Simulation summary

| compound | symmetry | system | method | remark | result | experiment |
|---|---|---|---|---|---|---|
| Zr₁₀C₉ | C2/c | (201) facet | r2SCAN | - | surface energy 1.77 J/m2 | - |
| germanium tetrafluoride (GeF₄) | Cmce | - | r2SCAN | - | bulk modulus 26 GPa | - |
| Pt₂MoP₇F₂₄ | R3m | (134̄1) facet | r2SCAN+rVV10 | - | surface energy 0.13 J/m2 | - |
| InGa₂S₃ | C2/c | (001) facet | r2SCAN+rVV10 | - | ionization energy 6.24 eV | - |
| lithium hexafluorostannate (Li₂SnF₆) | P3̄1m | - | r2SCAN+rVV10 | or more | electrons' least distance to the next band, among the states near their edge 5.00 eV; electrons' distance to the next band at their edge 5.00 eV | - |
| Rh₃Pd₂Be₃ | P4/mmm | (001) facet | RPBE | relaxed again to a volume 9% larger than its try's | adsorption energy of N by RPBE -0.46 eV; adsorption energy of O by RPBE 0.54 eV; adsorption energy of N less that of O by RPBE -1.00 eV | - |
| K15BaO(CN2)7(OH) | Cm | - | r2SCAN+rVV10 | - | volume 17.5 Å³/atom | - |
| AgCu₂Ga₃O₆ | C2/m | - | HSE06 | - | energy of formation -1.37 eV/atom | - |
| PdSe | P42/m | - | r2SCAN | - | density 7.68 g/cm³; energy above competing phases -22 meV/atom; cohesive energy 3.70 eV/atom | density = 7.8 g/cm³ |
| Ba₃SnP₃ | P2₁/c | - | r2SCAN+rVV10 | - | bulk modulus 42 GPa | - |
| KCuS | Pnma | - | r2SCAN | - | shear modulus 5 GPa; Young's modulus 14 GPa | - |
| NaAcS₂ | R3̄m | - | r2SCAN+rVV10 | - | volume 26.9 Å³/atom | - |
| Fe₆CoSb₄ | P4/mmm | - | r2SCAN | - | density 7.37 g/cm³; energy above competing phases 230 meV/atom; cohesive energy 3.72 eV/atom; states at Fermi level 0.69 per eV per atom | - |
| LiBi₃SiO₇ | P6₃ | - | HSE06 | - | volume 13.7 Å³/atom | - |
| CuGaCOCl₄ | P1̄ | (021) facet | r2SCAN+rVV10 | perhaps lowered by a distortion | surface energy 0.12 J/m2 | - |
| yttrium oxyselenide (Y₂O₂Se) | P3̄m1 | Ca_Y | the study of a defect (r2SCAN, against HSE06's band edges) | - | defect's formation energy in mid-gap, under the growth that favours it -0.24 eV | - |
| CaTaSbO₆ | Pna2₁ | - | r2SCAN | - | net moment 0.00 μB/atom | - |
| Ba₇Ir₂O₁₃ | C2 | - | r2SCAN | - | largest atomic moment 1.13 μB; magnetisation 0.00 T; lead of parallel spins over the best other order -23 meV per magnetic atom | - |
| NaPt₃Cu₂₂ | P4/nmm | - | r2SCAN | - | computed band gap 0.00 eV | - |
| CrSi₂N₄ | R3m | - | HSE06 | - | computed least direct gap 1.70 eV | - |
| Ti₆C₂N | P4₂/mnm | - | r2SCAN | - | computed band gap 0.00 eV | - |
| GdHf₆NbO₁₆ | P1 | - | r2SCAN | - | bulk modulus 173 GPa | - |
| Na₂Mo₃S₄ | P1̄ | - | HSE06 | - | computed band gap 2.07 eV | - |
| GaAl₃O₆ | P2₁/m | (100) facet | the study of adsorption in HSE06+D4 (starting from r2SCAN's structures) | - | adsorption energy of F by HSE06+D4 2.79 eV | - |
| ZnNi₃O₇ | R3̄ | - | r2SCAN+U | - | density 5.32 g/cm³; energy above competing phases 118 meV/atom | - |
| ScHfVAl3 | R3m | (21-31) surface | r2SCAN | - | surface energy 1.91 J/m2 | - |
| tantalum carbide (TaC) | P6₃/mmc | (101̄1) facet | r2SCAN | - | surface energy 2.61 J/m2 | TaC (phase not stated): mean surface energy = 1.29 J/m² (1373 K) |
| Ce7O12 | R-3 | - | r2SCAN | the magnetic order is undecided | net moment 0.21 μB/atom | - |
| Gd₇Cu₁₆AuO₃₂ | P1 | - | r2SCAN+U | - | shear modulus 62 GPa; Young's modulus 165 GPa | - |
| W₆GeSi | P4mm | (001) facet | r2SCAN | - | adsorption energy of whole H2O in r2SCAN -0.24 eV | - |
| Cu₃Cd₂Ge | P4₁32 | - | revTPSS | - | density 9.17 g/cm³; states at Fermi level 0.27 per eV per atom | - |
| TlAl₇Cr₈Sb₈O₄₈ | Cmm2 | - | r2SCAN+U | - | energy of formation -2.17 eV/atom | - |